Calculated properties

LuP3O9 [Cc, No. 9] was studied in DFT-r2SCAN, where its hydrostatic piezoelectric charge coefficient equals 3.71 pC/N, its maximum shear piezoelectric coefficient equals 4.3 pC/N and its highest piezoelectric coupling k² for thickness-shear vibration equals 1.0 %. Within DFT-r2SCAN, chalcopyrite CuGaS2 is found to have a hydrostatic piezoelectric charge coefficient of 0.0 pC/N, a maximum shear piezoelectric coefficient of 1.6 pC/N, a highest piezoelectric coupling k² for thickness-shear vibration of 0.1 % and a sensor FOM (clamped thin film) of 1.0 GV/m. Within DFT-r2SCAN, MgO [F-43m, No. 216] is found to have a hydrostatic piezoelectric charge coefficient of 0.0 pC/N, a maximum shear piezoelectric coefficient of 8.9 pC/N and a highest piezoelectric coupling k² for thickness-shear vibration of 12.2 %. Within DFT-r2SCAN, Ba3Lu4O9 [R3] is found to have a hydrostatic piezoelectric charge coefficient of 2.7 pC/N, a minimum principal converse piezoelectric coefficient d with the field along the polar axis of 0.2 pC/N, a maximum shear piezoelectric coefficient of 4.6 pC/N and a highest piezoelectric coupling k² for thickness-shear vibration of 0.6 %. Within r2SCAN+rVV10, Mg2ZnS3 [Cc, No. 9] is found to have a hydrostatic piezoelectric charge coefficient of 0.0 pC/N, a maximum shear piezoelectric coefficient of 8.5 pC/N, a highest piezoelectric coupling k² for thickness-shear vibration of 3.8 % and a sensor FOM (clamped thin film) of 4.9 GV/m. Within DFT-r2SCAN, Ga2GeTe [I-42d, No. 122] is found to have a hydrostatic piezoelectric charge coefficient of 0.0 pC/N, a maximum shear piezoelectric coefficient of 9.6 pC/N and a highest piezoelectric coupling k² for thickness-shear vibration of 2.4 %. GaAlO3 [Pna21] was studied in r2SCAN+rVV10, where its hydrostatic piezoelectric charge coefficient equals 0.8 pC/N, its minimum principal converse piezoelectric coefficient d with the field along the polar axis equals -1.5 pC/N, its maximum shear piezoelectric coefficient equals 5.2 pC/N and its highest piezoelectric coupling k² for thickness-shear vibration equals 1.6 %. Within r2SCAN+rVV10, zinc-blende CaTe is found to have a hydrostatic piezoelectric charge coefficient of 0.0 pC/N, a maximum shear piezoelectric coefficient of 37.21 pC/N and a highest piezoelectric coupling k² for thickness-shear vibration of 14.1 %.